Crystal  Space group  Case  Functional  Remark  Result
Pb4AsI5  C2/m  (010) surface, 8.9 Å film  LAK  -  ionization potential 5.33 eV
(10-11) GaIn2Sr4 surface  R-3m, no. 166  14.3 Å film  HSEsol  doubtful: it includes the strain energy of another functional's geometry  surface energy 0.67 J/m2